Computed values

At the PET-OMAD-S (machine-learned potential) level, Sn₃Si₃C₄Ge₂ in No. 8 shows a formation energy of 0.43 eV per atom.

At the DFT-r2SCAN level, GaInCdS₄ in No. 16 shows a formation energy of -0.80 eV per atom.

At the DFT-PBEsol level, GeZr3O8 in P-4m2 (remark: doubtful: it includes the strain energy of another functional's geometry) shows a formation energy of -2.95 eV per atom.

At the DFT-PBE level, Ni₃Fe₈Si₅ in No. 221 shows a formation energy of -0.28 eV per atom.

At the DFT-PBE level, Ru₂CoSi₆ in No. 71 shows a formation energy of -0.32 eV per atom.

At the DFT (LDA) level, ordered Zr₀.₂₅Ti₀.₇₅Si in No. 6 (remark: doubtful: it includes the strain energy of another functional's geometry) shows a formation energy of -0.89 eV per atom.

According to PW91, RbCsGe₂Cl₆ in No. 123 (remark: doubtful: it includes the strain energy of another functional's geometry) has a formation energy of -1.37 eV per atom.

According to DFT-r2SCAN, HfZrO4 in Pc has a formation energy of -3.85 eV per atom.

According to DFT-r2SCAN, zirconium germanate in No. 119 has a formation energy of -2.63 eV per atom.

According to DFT (LDA), GeSb in Fm-3m has a formation energy of 0.10 eV per atom.

According to PBE+U, FeB4O7 in Cmcm has a formation energy of -2.60 eV per atom.

At the MACE-MPA-0 (machine-learned potential) level, Nb₃HfSi₃Ge in No. 6 shows a formation energy of -0.57 eV per atom.